Simulation summary

1. OH-terminated α-cristobalite SiO₂(101) bearing 4.9 single Si–OH groups per square nanometer, O atom (in C6H20HfLaN3O2; bonded to Hf and La) of the adsorbed product of the step La-O-H* + Hf(NMe2)4 → La-O-Hf(NMe2)3* + HNMe2 (earlier: LaCp3 binds at O-H and loses Cp as CpH, then H2O replaces the grafted group's Cp with OH, releasing CpH (twice)), coverage 0.61 per nm²: PBEsol ΔSCF on r2SCAN+rVV10 geometries (remark: its lab check passed, but had no case like this; the product may have lower forms) binding energy Eb of the oxygen 1s level with respect to the vacuum level of the surface without adsorbates (calibrated to one measured line) 534.99 eV, O 1s relative binding energy (substrate line set to zero) -2.95 eV